Computed values

α-cristobalite SiO2(101) with 4.9 single Si-OH groups per nm², reaction O-BMe2* + O3 → O-BMe(OOOMe)* (oxidant's insertion; following O-H* + BMe3 → O-BMe2* + CH4; the grafted B is bonded to one O of the surface), surface cell area 1.63 nm² by r2SCAN+rVV10 (remark: not checked against measurements; a barrierless path may exist; a lower path may exist; one determinant describes ozone poorly; other bonds change too) => activation energy from the adsorbed state 0.19 eV, transition-state energy relative to the separated reactants -0.14 eV, reverse activation energy 3.16 eV, overall activation energy, largest rise from any state to a later one 0.19 eV
hydrolytic cleavage of the aluminum–oxygen bond of the Al2O3 model compound Al(OH)F(H2O)-OAl(OH)2(H2O) by H3O⁺ in aqueous acid, 3 additional explicit water molecules, 1 M etchant, hydrolysis by PBE0-D3(BJ)/SMD//B3LYP-D4 (remark: this method missed its lab check; includes the metal's uptake of water; the metal may hold too few waters; forms with a further bridge, which can be much lower, were left out) => ΔG(separated reactants → product complex) at 25 °C -33.0 kJ/mol